First-principles data

| Formula | Space group | Case | Theory | Remark | Result | lab value |
|---|---|---|---|---|---|---|
| B1 CsI | - | - | PBE+D3 | - | harmonic average of the effective mass of holes over crystal directions 1.359 m_0 | - |
| SrAl2TiO6 | P4/mmm | - | PBE | - | average electron effective mass 0.95 m_0 | - |
| hexagonal NiMnGe | P63/mmc, hexagonal | - | RPBE | - | net magnetic moment μ 1.04 μB/atom | - |
| wurtzite ZnO | P63mc | +2% uniaxial strain along [0001], other dimensions held | revPBE+D3(BJ) | - | computed band gap E_g 0.79 eV | unstrained ZnO (P63mc): band gap = 3.2 eV (300 K) |
| TaNbO4 | Cmmm | - | PBEsol | - | Debye temperature from elastic wave velocities 525.2 K | - |
| hcp Zn | P63/mmc | at 4 GPa | PBEsol | - | electronic density of states near the Fermi level (within about 0.2 eV) 0.175 states/eV per atom; average v_F 14.65 10⁵ m/s; melting temperature 829.9 K | Zn (P63/mmc) at ambient pressure: melting point = 420 °C, or 693 K (approximate) |
| Sn3SSe2 | Immm | - | LDA | - | volume 24.8 Å^3/atom | - |
| Ge2S3Se | P3m1 | on the lattice of Pt2S3Se | rev-vdW-DF2 | - | average nearest-neighbor distance ⟨d_NN⟩ 2.498 Å; average Ge-site bond length (6 nearest neighbors) 2.505 Å | - |
| GaInPAs | P3m1, trigonal | -2.4% (0001) biaxial strain | r²SCAN | - | computed direct band gap 0.350 eV | - |
| Al3ScN4 | P-43m, cubic | - | PET-OMAD-S (machine-learned potential) | - | volume 11.4 Å^3/atom | - |
| Ti4C3N | Pm-3m | +0.8% biaxial strain in the (001) plane | PBEsol | - | volume 9.9 Å^3/atom | - |
| CsCl-type LiPd | Pm-3m | - | SevenNet-l3i5 (machine-learned potential) | - | ΔH_f -0.43 eV/atom | - |
| TiHfSe2Te2 | - | two-dimensional structure | PBE | - | average nearest-neighbor distance ⟨d_NN⟩ 2.670 Å; separation of the outermost nuclei along the surface normal 3.362 Å; unit-cell edge length a 3.754 Å; b lattice parameter 6.524 Å; average Ti-site bond length (6 nearest neighbors) 2.700 Å | - |
| CdIrTh | P-62m, hexagonal | - | LAK | doubtful: it includes the strain energy of another functional's geometry | ΔH_f -0.69 eV/atom | - |
| WMoO6 | P4cc | +1.5% uniaxial strain along [001] | PBEsol | doubtful | harmonic average of the effective mass of holes over crystal directions 3.130 m_0 | - |
| In3AsSb2 | I-4m2, tetragonal | +2.25% (001) biaxial strain | HSE06 | doubtful: the step to a band edge, which was taken from another method's bands, may not hold here | computed band gap E_g 0.00 eV | - |
| W2GaCuO8 | P2, monoclinic | +1% (010) biaxial strain | PET-OMat-S+D3(BJ) (machine-learned potential) | - | ΔE vs. the undeformed cell 1.779 meV per atom; mean biaxial stress (tension positive) 2.571 GPa | - |
| HgMg2PAs | P3m1, trigonal | - | PBEsol+D3 | doubtful: it includes the strain energy of another functional's geometry | ΔH_f -0.37 eV/atom | - |
| TiS2 | P-3m1 | - | PBE+D3(BJ) | - | elastic constant C13 12.29 GPa; elastic constant C33 58.01 GPa; elastic constant C44 21.09 GPa; isotropic Poisson ratio (VRH) 0.193 | - |
| Re2MoO9 | P4/mmm, tetragonal | -2% (100) biaxial strain | MACE-MPA-0 (machine-learned potential) | - | ΔE vs. the undeformed cell 21.52 meV per atom; mean biaxial stress (tension positive) -13.23 GPa | - |
| Mg5S2Se3 | I-4m2, tetragonal | - | PET-OMat-S (machine-learned potential) | - | isotropic shear modulus μ (Hill approximation) 16.60 GPa; E_Hill 44.73 GPa; elastic constant C11 76.39 GPa; elastic constant C12 28.74 GPa; elastic constant C13 42.44 GPa; elastic constant C33 60.96 GPa | - |
| SnSi5Ge6 | Pm, monoclinic | - | HSE06@PBE | - | computed band gap E_g 0.80 eV | - |
| Re2S3Se | P-3m1 | - | PET-OMat-S (machine-learned potential) | doubtful: it includes the strain energy of another functional's geometry | ΔH_f -0.21 eV/atom | - |
| Cu2SeSO8 | Amm2, orthorhombic | - | PBEsol | - | ΔH_f -0.87 eV/atom | - |